{"formula": "barium indium bismuth antimonide Ba6InBiSb", "sg": "P-6", "xc": "DFT (r2SCAN)", "density of states within about 0.2 eV of the Fermi energy [states/eV per atom]": 0.906}